crystal; symmetry; theory; total magnetic moment per atom [μB per atom]
Cu3NiPd2O6; Pmna; r²SCAN; 0.00
CaBi2O6; P-31m; r²SCAN; 0.00
Ca3Si2O4(CN2)3; P-31m; PBE0; 0.00
Ta5VRe4; P4/mmm; r²SCAN; 0.00
K2In2TeS3; C2/c; r2SCAN+rVV10; 0.00
VCrGa2; Fm-3m; r²SCAN; 0.14
AlRuSbS2; Pca21; r2SCAN+rVV10; 0.00
Tl2O; P-3m1; HSE06+D3; 0.00